Co8 Ge7 Ni8 Ti6 [Fm3̄m] / PBE / volume 13 Å³ per atom
Au1 Cl3 Cs1 Cu1 [Ama2] / PBE / volume 32 Å³ per atom
SrBr₂ (strontium bromide) [Fm3̄m], cell parameters taken from SrCl₂ / PBEsol / shear modulus (Hill average) 15.23 GPa / Young's modulus (Hill average) 42.35 GPa / elastic constant C11 108.8 GPa / elastic constant C12 42.59 GPa / elastic constant C44 8.51 GPa
ordered Cd₀.₅Hg₀.₅Te [P3m1], +0.5% biaxial strain parallel to (0001) / PET-MAD-S 1.6+D3(BJ) (machine-learned potential) / energy relative to the unstrained cell 0.400 meV/atom / mean in-plane stress, positive in tension 0.368 GPa
ErVO₄ (erbium orthovanadate) [I4̄m2], cell parameters taken from ErTaO₄ / r2SCAN / magnetic moment 0.5 μB per atom
ordered Ge₀.₆₂₅Si₀.₃₇₅ [P3m1], external pressure of 6 GPa / PBEsol (remark: without LO-TO splitting) / highest zone-center phonon 500 cm⁻¹
Ag1 Cl6 K2 Lu1 [Fm3̄m], external pressure of 4 GPa / HSE06+D3(BJ)-ATM / theoretical smallest direct gap 5.631 eV
O5 Sn1 W1 [Pmn2₁] / HSE06@PBE / theoretical band gap 2.7 eV
K₂SnBr₆ (potassium hexabromostannate) [Fm3̄m], external pressure of 2 GPa / PBE / volume 31 Å³ per atom
Co1 Ir2 Ru1 Si8 [P2/m], external pressure of 2.5 GPa / PBE / volume 15 Å³ per atom
C1 Si1 Ta1 Ti1 [R3m] / PET-OMAD-S (machine-learned potential) / lowest optical phonon at the zone centre (negative if imaginary) 148.9 cm⁻¹
Al1 As1 Ga2 P4 [P4̄m2] / LDA / density of states at the Fermi level 0.194 states/eV per atom
C1 Cr1 N2 Ta2 [P6̄m2] / PBEsol / formation energy -0.7 eV per atom
Hf1 Se1 Te1, 2D sheet / HSE06 (remark: doubtful) / electron affinity 4.6 eV
Hg1 O3 Si1 [R32] / SevenNet-l3i5 (machine-learned potential) / shear modulus (Hill average) 19.91 GPa / Young's modulus (Hill average) 57.47 GPa / elastic constant C11 217.1 GPa / elastic constant C12 205.8 GPa / elastic constant C13 97.35 GPa / elastic constant C33 280.9 GPa
α-quartz silicon dioxide [P3₂21] / PET-MAD-S 1.6 (machine-learned potential) / energy relative to the Pna21 structure -5.23 meV/atom
Bi1 Cl2 Pr1 Te2 [P4mm] / HSE06 / theoretical band gap 1.8 eV
As2 Dy3 Ni2 P2 [C2/c] / PBE / formation energy -1.1 eV per atom
hexagonal lanthanum(III) oxide, ε_biax = +3% in the (0001) plane, all other strains zero / PBEsol / electron effective mass 1.23 electron masses
Hg4 S1 Se1 Te2 [P4/mmm] / r²SCAN+rVV10 / formation energy -0.1 eV per atom
rutile TiO2 [P42/mnm], +1% biaxial strain in the (001) plane, other dimensions held / r2SCAN / theoretical band gap 2.2 eV; vs measured: unstrained TiO2 (rutile, P42/mnm): band gap 3.03 eV
Al2SeS, sheet, on the lattice of Ga2SeS / PBEsol / mean distance to the nearest neighbour 2.394 Å / height between the outermost atoms 4.802 Å / mean distance from the Al site to its 4 nearest neighbours 2.441 Å
Bi1 Ge1 S4 Sb1 [I4̄m2], cell parameters taken from GeBiSbSe₄ / PBEsol / mean distance to the nearest neighbour 2.783 Å / mean distance from the S site to its first shell of neighbours 2.835 Å
wurtzite Si₀.₅Ge₀.₅ [P6₃mc] / SevenNet-l3i5 (machine-learned potential) / shear modulus (Hill average) 38.51 GPa / Young's modulus (Hill average) 98.05 GPa / energy relative to the Pmm2 structure 32.98 meV/atom / Poisson's ratio (Hill average) 0.273 / Vickers hardness (empirical estimate) 5.816 GPa / longitudinal speed of sound in a polycrystal 5.686 km/s